DFT results

Formula & Case & Method & Remark & Arrhenius activation energy referenced to the adsorbed state at 250 °C [eV] & log10 of the rate constant from the adsorbed state in s⁻¹ at 250 °C & log10 of the back-reaction rate constant in s⁻¹ at 250 °C & log10 γ (γ = reaction probability per collision) at 250 °C \\
\hline
a-SiO2 with a surface OH coverage of 4.1 per nm² & reaction [C4H9O3P]H* + Ru(EtCp)2 → [C4H9O3P]Ru(EtCp)* + EtCpH (Ru(EtCp)2 = bis(ethylcyclopentadienyl)ruthenium) at a full inhibitor layer of butylphosphonic acid (bound by BuPO3H2 + OH* → PC4H10O3* + H2O; 3.4 per nm²), at a gas pressure of 10 Pa, in a 1.45 nm² simulation cell & transition-state theory on optB88-vdW//r2SCAN+rVV10 & not checked against measurements; an upper limit; from a constrained structure, not a true saddle; one patch of a glass that a learned potential made; the slab has a lower form; with estimated vibrations & 2.78 & -15.7 & 1.0 & -24.9 \\